DFT results

An atomically thin sheet of H<sub>2</sub>NiO<sub>2</sub> (P-3m1, No. 164) (2-layer-thick film) was studied in rev-vdW-DF2, where its VBM depth below vacuum equals 2.59 eV.

Within r2SCAN meta-GGA, the (11-20) surface of ordered AlP<sub>0.5</sub>As<sub>0.5</sub> (R3m, No. 160) (5.9-Å-thick slab) is found to have a VBM depth below vacuum of 5.67 eV.

A (11-20) film of MgZn4S5 (about 8 Å thick (on the ordered crystal's own axes), with Se for the outermost S) was studied in DFT (PBE), where its VBM depth below vacuum equals 5.99 eV.

The (11-20) surface of HgMgS<sub>5</sub>Zn<sub>3</sub> (R3m, No. 160) (7.8-Å-thick slab) was studied in PBE+D3, where its VBM depth below vacuum equals 5.94 eV.

Within HSE06 hybrid DFT, the neutral point defect V<sub>Te</sub> (next to 1 Bi and 2 Sb) in a sheet of BiSbTe<sub>3</sub> (cell size N<sub>atoms</sub> = 20) (remark: doubtful) is found to have a VBM depth below vacuum of 4.84 eV.

The (010) surface of BiBrCdS<sub>2</sub> (C2/m, No. 12) (6.0-Å-thick slab) was studied in DFT (PBEsol), where its VBM depth below vacuum equals 5.55 eV.

The (11-20) surface of HgKSb (P6<sub>3</sub>/mmc, No. 194) (9.6-Å-thick slab) was studied in revPBE+D3(BJ), where its VBM depth below vacuum equals 3.80 eV.

Within DFT-LDA, the (110) surface of zinc-blende GaSb (F-43m, No. 216) (8.8-Å-thick slab) is found to have a VBM depth below vacuum of 4.75 eV. Experiment gives it an ionisation energy of 4.76 eV (single crystal, (110) face, photoelectric threshold).